According to DD-PBE0 on HSE06 geometries, Si on Al's site next to Zr on Al's site in alpha-Al2O3 (R-3c) (charge +1, spin 1/2, about C1 symmetry, nucleus: O with 4 Al at 1.89 to 1.99 Å, 3.05 Å from the atom with the most spin) (remark: this charge is never the stable one) has a ¹⁷O A$_{iso}$ of -9.45 MHz, a ¹⁷O dipolar hyperfine coupling T (A∥ = a$_{iso}$ + 2T) of -1.18 MHz, an oxygen-17 quadrupole coupling constant (QCC) of 2.48 MHz and a net spin within the atom's Voronoi cell of 0.012 electrons.

At the DD-PBE0 on HSE06 geometries level, Ti on Hf's site next to interstitial O in HfO2 (Pca21) (charge +1, spin 1/2, about C1 symmetry, nucleus: O with 1 Ti at 2.04 Å and 2 Hf at 2.04 to 2.17 Å, 2.43 Å from the atom with the most spin) (remark: this charge is never the stable one; the electron may be partly the host's own) shows a ¹⁷O A$_{iso}$ of -2.59 MHz, a ¹⁷O dipolar hyperfine coupling T (A∥ = a$_{iso}$ + 2T) of -5.20 MHz and a net spin within the atom's Voronoi cell of 0.028 electrons.